Calculated properties

Cs2MnI6 (space group Fm-3m, cubic) by DFT (PBE) => volume 45 Å³/atom